compound, symmetry, case, method, E_vac − E_VBM [eV]
CdO (cadmium monoxide), #194, "(0001) slab, d_slab = 9.5 Å", DFT-r2SCAN, 5.45
beta-tricalcium dinitride, -, "(10-10) slab, d_slab = 3.5 Å", DFT (LDA), 1.62
In4NP3, -, "(11-20) thin film, t ≈ 10 Å, outermost P atoms replaced with As", DFT-HSE06, 5.42
CsCaBr3, Cmcm, "(110) surface, 12.4 Å film", r²SCAN+D3(BJ), 6.60
Pb6S2SeTe3, C2/m, "(010) surface, 13.2 Å film", DFT (LDA), 4.94
RbLiBr2, Immm, "(100) surface, 10.7 Å film", DFT-PBEsol, 5.87
potassium magnesium tin telluride K2MgSnTe4, #121, "(100) slab, d_slab = 17.1 Å", DFT-r2SCAN, 5.75
Ba2HfOS3, #71, "(010) slab, d_slab = 5.0 Å", HSEsol, 5.33
MgTeMoO6, -, "Ta substituting for Mo in a sheet, 1 in 4", HSEsol, 8.59
GaMoO4F, #129, "(100) slab, d_slab = 10.2 Å", DFT-HSE06, 9.09
PtOF2, Pca21, "sheet, 1 layer", DFT-r2SCAN, 9.23
cesium sodium zinc sulfide CsNaZnS2, #15, "(001) slab, d_slab = 8.2 Å", DFT (LDA), 4.47
Hg2SiTe4, I-42m, "(101) surface, 11.1 Å film", r²SCAN+rVV10+SOC, 5.36
AgInGeO4, #82, "(100) slab, d_slab = 5.4 Å", DFT-PBEsol, 6.77
ordered CdS0.2Se0.8, #82, "(100) slab, d_slab = 9.5 Å", HISS, 6.46
ordered Cd0.2Hg0.2Zn0.6Se, #44, "(100) slab, d_slab = 8.2 Å", DFT-PBEsol, 5.44
Pb3Sn3SeTe5, P2/m, "(110) surface, 11.6 Å film", MS2, 4.43
rubidium silver rhodium chloride Rb2AgRhCl6, #164, "(10-10) slab, d_slab = 12.0 Å", DFT (LDA), 5.02
indium chromium sulfide InCrS3, #36, "two-dimensional (2D) nanosheet, 2-layer-thick film", r²SCAN+rVV10, 6.39
CdGeO3 (cadmium metagermanate), #15, "(001) slab, d_slab = 5.3 Å", DFT-PBEsol, 6.18
MgLaNO, #29, "(100) slab, d_slab = 11.4 Å", DFT-HSE06, 4.02
magnesium molybdenum fluoride MgMoF6, #12, "two-dimensional (2D) nanosheet, 1L nanosheet", rVV10, 6.42
scandium indium sulfide ScInS3, -, two-dimensional (2D) nanosheet, TASK, 6.90
ordered Mg0.25Zn0.75S, #8, "(010) slab, d_slab = 3.8 Å", HISS, 7.48
TlO4Br, #62, "(001) slab, d_slab = 11.4 Å", DFT (LDA), 7.81
beryllium zinc oxide Be3ZnO4, #121, "(100) slab, d_slab = 8.0 Å", HISS, 8.20
hafnium tin platinum sulfide HfSnPtS6, #149, "two-dimensional (2D) nanosheet, 2-layer-thick film", optB88-vdW, 6.57
WMo2S4Te2, #8, "two-dimensional (2D) nanosheet, 1L nanosheet", r²SCAN+rVV10, 5.42
Ag2SnSSe2, #36, "(010) slab, d_slab = 10.9 Å", DFT-r2SCAN, 5.72
Li2TeI6, R-3, "sheet, 1 layer", r²SCAN+D3(BJ), 6.68
barium calcium bromide BaCa2Br6, #162, "(11-20) slab, d_slab = 3.7 Å", DFT-PBEsol, 6.75
ordered Mg0.5Cd0.5Se0.5Te0.5, #160, "(11-20) slab, d_slab = 4.4 Å", HISS+SOC, 6.58